Computed values

[r²SCAN with semicore states] amorphous InGaZnO4 quenched at 270 K/ps, 24 In atoms, defect-free quenched configuration #6 (remark: such values missed their lab check, which had only other elements; a learned potential made the glass): mean absolute ¹¹⁵In quadrupolar coupling constant C_Q over all sites = 247 MHz, average absolute ¹¹⁵In NQCC (C_Q) across the 10 sites bonded to 5 O atoms = 282 MHz, average absolute ¹¹⁵In NQCC (C_Q) across the 13 sites bonded to 6 O atoms = 220 MHz
[r²SCAN] amorphous 4:1:1 indium-gallium-zinc oxide, 48 In atoms, defect-free quenched configuration #2 (remark: such values missed their lab check, which had only other elements; a learned potential made the glass): mean absolute ¹¹⁵In quadrupolar coupling constant C_Q over all sites = 195 MHz, average absolute ¹¹⁵In NQCC (C_Q) across the 24 sites bonded to 5 O atoms = 200 MHz, average absolute ¹¹⁵In NQCC (C_Q) across the 23 sites bonded to 6 O atoms = 192 MHz